DFT results

## pre-perovskite PbTiO3 (I4/m)
hybrid DFT (HSE06) results
calculated energy band gap: 3.45 eV

## yttrium cobalt titanium iodide (YCoTiI7) (P-3)
r2SCAN+U+rVV10 results
D_calc: 4.98 g/cm3
energy relative to competing phases: 37 meV/atom